Computed values

1. wurtzite AlN (P63mc), Y on Al's site, charge +1, spin 1/2, about Cs symmetry, nucleus: Al with 4 N at 1.85 to 1.96 Å, 1.96 Å from the atom with the most spin: DD-PBE0 on HSE06 geometries e²qQ/h of ²⁷Al 11.4 MHz, local spin population from Voronoi analysis -0.002 electrons
2. alpha-Al2O3 (No. 167), Ca at the Al position (Ca_Al), charge +2, spin 3/2, about C3 symmetry, nucleus: Al with 6 O at 1.85 to 1.97 Å, 1.88 Å from the atom with the most spin, mean of 3 alike: r2SCAN on HSE06 geometries (remark: the ground state is unsure) e²qQ/h of ²⁷Al -1.05 MHz, local spin population from Voronoi analysis -0.004 electrons